Computed values

DD-PBE0 on HSE06 geometries run on beta-Ga2O3 (C2/m), vacancy of Ga, charge -2, spin 1/2, on the Ga site with 4 O at a mean 1.84 Å, about Cs symmetry, nucleus: Ga with 6 O at 1.92 to 2.05 Å, part of the defect, 3.64 Å from the atom with the most spin (remark: the state is in doubt; the isotropic part lacks core polarization) finished: isotropic ⁶⁹Ga hyperfine coupling a = -1.29 MHz, axial ⁶⁹Ga hyperfine coupling b (A∥ = a + 2b) = 0.40 MHz
r2SCAN on HSE06 geometries run on wurtzite gallium(III) nitride, platinum on the gallium site (PtGa), charge 0, spin 3/2, about C3v symmetry, nucleus: Ga with 4 N at 1.93 to 1.95 Å, 3.2 Å from the atom with the most spin, mean of 3 alike (remark: the isotropic part lacks core polarization; in a test radical the isotropic part was over 25% off the all-electron value) finished: isotropic ⁶⁹Ga hyperfine coupling a = -1.12 MHz, axial ⁶⁹Ga hyperfine coupling b (A∥ = a + 2b) = 0.91 MHz
r2SCAN on HSE06 geometries run on indium gallium zinc oxide (InGaZnO4) (P2/m), missing indium atom paired with aluminum on the zinc site (VIn–AlZn), Ga and Zn ordered in rows, charge -1, spin 1/2, on the In site with 6 O at a mean 2.19 Å, about Cs symmetry, nucleus: Ga with 5 O at 1.87 to 2.17 Å, 3.7 Å from the atom with the most spin, mean of 2 alike (remark: the isotropic part lacks core polarization; in a test radical the isotropic part was over 25% off the all-electron value) finished: isotropic ⁶⁹Ga hyperfine coupling a = -6.37 MHz, axial ⁶⁹Ga hyperfine coupling b (A∥ = a + 2b) = 0.33 MHz
r2SCAN on HSE06 geometries run on zinc-blende GaAs (F-43m), F on As's site, charge +1, spin 1/2, about Cs symmetry, nucleus: Ga with 3 As at 2.45 to 2.48 Å, with the most spin (remark: this charge is never the stable one; the isotropic part lacks core polarization; in a test radical the isotropic part was over 25% off the all-electron value) finished: isotropic ⁶⁹Ga hyperfine coupling a = 1438 MHz, axial ⁶⁹Ga hyperfine coupling b (A∥ = a + 2b) = 80.2 MHz